Sr2Au3Ga6 in P31m, neutral Au interstitial, 33-atom cell
functional: HISS
electronic DOS in a window of about ±0.4 eV centered on the Fermi energy: 0.323 states/eV per atom

tetragonal Pd5Fe3 in P4/mmm, Cu_Fe center (site 1 of 2), Cu doping level: 16.7%
functional: r²SCAN
electronic DOS in a window of about ±0.4 eV centered on the Fermi energy: 0.608 states/eV per atom
DOS spin polarization near EF: -53.50 %
M_tot per cell: 18.88 Bohr magnetons
maximum local spin moment: 3.443 Bohr magnetons

half-Heusler NiYbSb, Co_Ni center, sublattice concentration 1/8
functional: optB88-vdW
remark: 4f moments left out
electronic DOS in a window of about ±0.4 eV centered on the Fermi energy: 0.955 states/eV per atom
DOS spin polarization near EF: -7.73 %
M_tot per cell: 2.02 Bohr magnetons
maximum local spin moment: 1.087 Bohr magnetons

tetragonal SnIn4Ni15 in P4/mmm, Ga_In center (site 2 of 2), Ga doping level: 12.5%
functional: GGA-PBEsol
electronic DOS in a window of about ±0.4 eV centered on the Fermi energy: 1.094 states/eV per atom
DOS spin polarization near EF: -22.85 %
M_tot per cell: 5.589 Bohr magnetons
maximum local spin moment: 0.305 Bohr magnetons

MnVB6 in Cm
functional: HSE
electronic DOS in a window of about ±0.4 eV centered on the Fermi energy: 0.142 states/eV per atom
DOS spin polarization near EF: 28.28 %
max. Γ phonon freq. (computed cell): 914.8 1/cm
maximum local spin moment: 2.480 Bohr magnetons

monoclinic Sc4GeS2 in P2_1/m
functional: TM
electronic DOS in a window of about ±0.4 eV centered on the Fermi energy: 0.630 states/eV per atom

tetragonal PdNb2 in P4/nmm, Hf_Nb center (next to 13 Nb and 1 Pd), sublattice concentration 1/16
functional: r²SCAN
electronic DOS in a window of about ±0.4 eV centered on the Fermi energy: 0.832 states/eV per atom

monoclinic SnGe11 in Cm, In_Sn center, sublattice concentration 1/4
functional: r²SCAN
electronic DOS in a window of about ±0.4 eV centered on the Fermi energy: 0.097 states/eV per atom

monoclinic AuAgSb2Te2 in Cm
functional: HSEsol+SOC
electronic DOS in a window of about ±0.4 eV centered on the Fermi energy: 0.190 states/eV per atom
enthalpy of mixing ΔH_mix from the C2/m end members AgSbTe and AuSbTe: 11.35 meV/atom

trigonal Sn3Pt2RhLa3 in P31m, Pt_i^× center, simulation box of 27 atoms
functional: HISS
electronic DOS in a window of about ±0.4 eV centered on the Fermi energy: 0.286 states/eV per atom

Nb in Im-3m
functional: optB88-vdW
electronic DOS in a window of about ±0.4 eV centered on the Fermi energy: 1.425 states/eV per atom

trigonal Mg6Ba2Ge3 in P31m, Sn_Ge center, sublattice concentration 1/9
functional: GGA-PBEsol
electronic DOS in a window of about ±0.4 eV centered on the Fermi energy: 0.392 states/eV per atom